First-principles data

We ran GGA-PBEsol on Mg2Ge2SbAs3 in C2 and found that its hole eff. mass (directional harmonic avg.) is 0.106 mₑ and its alloy formation enthalpy from the I-42d parent compounds MgGeAs2 and MgGeSb2 is 9.353 meV atom⁻¹.